Calculated properties

According to DFT (r2SCAN), neutral antisite Ag on the Zn sublattice (next to 12 Zn) in HfAgZn14 in Amm2, #38 (calculated in a cell of 32 atoms) has a mean outward displacement of first-shell atoms from the defect site of 0.022 Å and a largest displacement of a host atom of 0.045 Å.
At the DFT (r2SCAN) level, the MgYAu4Zn2 (11-20) surface in R-3m, #166 (d_slab = 4.5 Å) shows a theoretical bandgap of 0.0 eV.